DFT results

According to r2SCAN+rVV10, the band of the antisymmetric deformation of CH3 bonded to Mo and Si (the higher in wavenumber of 2 such; 2 modes per cell) at the reacting site before the step Cl* + SiMe3* → SiMe3Cl (earlier: SiMe3Cl dissociates at its bond to Cl) on bare Mo(110) (1.1 nm² cell) (remark: such values missed their lab check in r2SCAN+rVV10) has a lowest harmonic frequency in the band of 1449 cm-1 and a highest harmonic frequency in the band of 1458 cm-1.
According to r2SCAN+rVV10, the band of the rock of NH2 bonded to two Hf (2 modes per cell) at the reacting site before the step N-H* + MoO2Cl2 → N-MoO2Cl* + HCl on aminated monoclinic HfO$_2$(001) with surface densities of 3.8 bridging NH$_2$/nm² and 3.8 bridging OH/nm² (cell area 1.1 nm²) (remark: such values missed their lab check in r2SCAN+rVV10) has a lowest harmonic frequency in the band of 581 cm-1 and a highest harmonic frequency in the band of 586 cm-1.
At the r2SCAN+rVV10 level, the band of the O-H stretch of hydrogen-bonded OH bonded to Si (2 modes per cell) at the reacting site before the step O-H* + SiMe3(NMe2) → O-SiMe3* + HNMe2 on β-Si$_3$N$_4$(0001) with 6.0 OH/nm² and 6.0 NH/nm² (cell area 1.5 nm²) (remark: such values missed their lab check in r2SCAN+rVV10) shows a lowest harmonic frequency in the band of 3607 cm-1, a highest harmonic frequency in the band of 3615 cm-1, a harmonic frequency (E ⊥ surface) of 3607 cm-1 and a band position (harmonic, electric vector parallel to the surface) of 3613 cm-1.
At the r2SCAN+rVV10 level, the band of the O-H stretch of weakly hydrogen-bonded OH bonded to Si (the lower in wavenumber of 2 such; 2 modes per cell) at the reacting site after the step O-H* + RuCpEt(CO)2 → O-Ru(C5H5)(CO)2* + C2H6 on (101)-oriented alpha-cristobalite SiO$_2$ with 4.9 Q3 Si-OH surface sites per nm² (cell area 1.6 nm²) (remark: such values missed their lab check in r2SCAN+rVV10; the product may have lower forms) shows a lowest harmonic frequency in the band of 3743 cm-1 and a highest harmonic frequency in the band of 3753 cm-1.
According to r2SCAN+rVV10, the band of the antisymmetric Ru-C stretch of CH bonded to two C and Ru (mixed with the skeletal bend at CH bonded to two C and Ru; 2 modes per cell) at the reacting site after the step RuCp2 → C10H9Ru* + H* (RuCp2 dissociates at a C-H bond of a ring) on clean Ru(0001) (cell area 1.0 nm²) (remark: such values missed their lab check in r2SCAN+rVV10; the product may have lower forms) has a lowest harmonic frequency in the band of 406 cm-1 and a highest harmonic frequency in the band of 415 cm-1.
According to r2SCAN+rVV10, the band of the bend of SiH bonded to Ge and two Si (2 modes per cell) at the reacting site after the step SiH2* → SiH* + H* (bridging neighbouring atoms of two dimers in one row (Ge and Ge)) on otherwise adsorbate-free Si(001)(2×1) (cell area 2.4 nm²) (remark: the product may have lower forms) has a lowest harmonic frequency in the band of 599 cm-1 and a highest harmonic frequency in the band of 630 cm-1.
At the r2SCAN+rVV10 level, the band of the Al-F stretch of F bonded to two Al (mixed with the symmetric Al-F stretch of F bonded to two Al; motion of the slab's own bonds; 20 modes per cell) on fluorinated α-Al2O3(0001), with 15.3 bridging F per nm² (1.4 nm² cell) (remark: such values missed their lab check in r2SCAN+rVV10) shows a lowest harmonic frequency in the band of 641 cm-1 and a highest harmonic frequency in the band of 710 cm-1.